First-principles data

Crystal, Space group, System, Method, Cell volume per atom [Å³ per atom]
YNi2Ge2, I4/mmm, NM calculation, PBE, 16.3
WReB4, P-6m2, -, r2SCAN, 9.3
Hg3TeI4, R3m, -, PBE, 64.0
TaMnGe, Pnma, -, r2SCAN, 14.7
NaLiBeO2, Pbcm, -, r²SCAN+rVV10, 10.5
Rb2FeF4, I4/mmm, -, r²SCAN+U, 17.4
Li5Al3Mo2O10, Pc, -, r²SCAN+U, 10.1
TiNiAs, P63mc, -, r2SCAN, 13.9
LiCaAs, Pnma, -, r2SCAN, 20.5
Ca4CdSb4, Cmce, -, r²SCAN+rVV10, 29.2
NaGdSiS4, Pnma, -, HSE06, 24.4
Co2RhCl6, Pnnm, -, r²SCAN+rVV10, 19.6